Simulation summary

- RbCdPuBr6 (P-31c): r2SCAN+U local magnetic moment on Pu 4.81 μB
- anti-PbCl2-type Cs2S: r2SCAN+rVV10 hole effective mass along the b axis 1.7 m_e, m_h* along c 2.0 m_e, m_h* along a 4.6 m_e
- Nb3Be2 (P4/mbm): r2SCAN modulus of elasticity in shear 78.0 GPa, Young modulus 203 GPa, Poisson's ratio 0.30, D_calc 6.92 g/cc, B 170 GPa, universal elastic anisotropy index 0.06
- K5Eu2Si4O13F (P2_1/m): r2SCAN nearest-neighbour Si–O distance 1.60 angstrom, nearest-neighbour Eu–O distance 2.24 angstrom, nearest-neighbour Eu–F distance 2.49 angstrom, nearest-neighbour K–F distance 2.65 angstrom, nearest-neighbour K–O distance 2.75 angstrom
- LaCrS3 (Pnma): HSE06 calculated energy gap 1.06 eV
- K2Cu3(SeO3)4 (P-1): r2SCAN+U EFG V_zz (K) 1.72 ×10²¹ V/m², EFG asymmetry parameter η at the K site 0.54, K quadrupolar coupling constant C_Q (absolute value) 2.51 MHz, highest NQR transition frequency for K 1.32 MHz
- Rb4Sm3BiSe8 (R-3m): r2SCAN+rVV10 shifted to the HSE06 gap static index of refraction (electronic only) 2.41, high-frequency dielectric constant ε_∞ 5.79, optical constant n at 589 nm 2.60, double refraction at long wavelengths 0.163, birefringence at a wavelength of 589 nm 0.236, Abbe number 9.1
- TaIrB (Pmma): r2SCAN lightness in the CIE L*a*b* color space 77, redness (a*) 1, colour coordinate b* 2, CIE 1976 a,b chroma 2